Computed values

When the (100) MgLaRhSi2 surface in No. 119 (film 10.3 angstroms in thickness) is calculated with PBEsol, the work function Φ is 3.71 eV.
We ran LDA on the (11-20) AISe surface in No. 166 (film 9.9 angstroms in thickness) (remark: doubtful) and found that its work function Φ is 5.11 eV.